| formula | space group | functional | density [g/cm³] | mean distance to the nearest neighbour [Å] | lattice constant a [Å] | lattice constant c [Å] | mean distance from the Ag site to its 8 nearest neighbours [Å] |
|---|---|---|---|---|---|---|---|
| tetragonal FeRh4AgGa2 | P4/mmm | r²SCAN | 10.59 | 2.605 | 4.252 | 6.199 | 2.685 |